Simulation summary

Crystal, Space group, Case, Theory, Average volume per atom [Å³/atom]
Ag3Cu3Sn2, Pmm2, -, PBEsol, 16
monoclinic Sr₂Ni₂GeO₇, "P2₁, monoclinic", -, PBE+U, 15
hexagonal TaZrC₂, "P6̄m2, hexagonal", pressure: 6 GPa, LDA, 13
BiSbTe3, R3m, at 6 GPa, rev-vdW-DF2, 30